[PET-MAD-S 1.6+D3(BJ) (machine-learned potential)] tetragonal GaInLi2S4 [I-42m]: elastic constant C44 = 26.61 GPa, Poisson's ratio (Hill average) = 0.302, longitudinal speed of sound in a polycrystal = 4.879 km/s, transverse speed of sound in a polycrystal = 2.600 km/s, elastic Debye temperature = 314.8 K
[r2SCAN] cubic Sn2Ru [Fm-3m]: elastic constant C44 = 26.36 GPa, Poisson's ratio (Hill average) = 0.390, longitudinal speed of sound in a polycrystal = 4.182 km/s, transverse speed of sound in a polycrystal = 1.778 km/s, elastic Debye temperature = 216.1 K
[PET-OMAD-S (machine-learned potential)] tetragonal In6YLu [P4/mmm]: elastic constant C44 = 29.39 GPa, Poisson's ratio (Hill average) = 0.320, longitudinal speed of sound in a polycrystal = 3.355 km/s, transverse speed of sound in a polycrystal = 1.726 km/s, elastic Debye temperature = 200.9 K
[MACE-MPA-0 (machine-learned potential)] Zr2NiBiP [P63/mmc]: elastic constant C44 = 47.45 GPa, Poisson's ratio (Hill average) = 0.322, longitudinal speed of sound in a polycrystal = 4.505 km/s, transverse speed of sound in a polycrystal = 2.308 km/s, elastic Debye temperature = 287.0 K
[PET-MAD-S 1.6 (machine-learned potential)] InGaAlN3 [P3m1]: elastic constant C44 = 71.23 GPa, Poisson's ratio (Hill average) = 0.285, Vickers hardness (empirical estimate) = 13.30 GPa, longitudinal speed of sound in a polycrystal = 7.197 km/s, transverse speed of sound in a polycrystal = 3.944 km/s, elastic Debye temperature = 565.8 K
[PET-OMat-S+D3(BJ) (machine-learned potential)] rhombohedral VAu3SSe3 [R3m]: elastic constant C44 = 13.47 GPa, Poisson's ratio (Hill average) = 0.345, longitudinal speed of sound in a polycrystal = 2.569 km/s, transverse speed of sound in a polycrystal = 1.250 km/s, elastic Debye temperature = 141.3 K
[PET-OMat-S (machine-learned potential)] tetragonal VBa2O4 [I4/mmm]: elastic constant C44 = 33.59 GPa, Poisson's ratio (Hill average) = 0.280, longitudinal speed of sound in a polycrystal = 5.072 km/s, transverse speed of sound in a polycrystal = 2.802 km/s, elastic Debye temperature = 370.3 K
[MACE-MPA-0 (machine-learned potential)] CoNiPt2 [P-6m2]: elastic constant C44 = 64.96 GPa, Poisson's ratio (Hill average) = 0.337, longitudinal speed of sound in a polycrystal = 4.597 km/s, transverse speed of sound in a polycrystal = 2.281 km/s, elastic Debye temperature = 318.6 K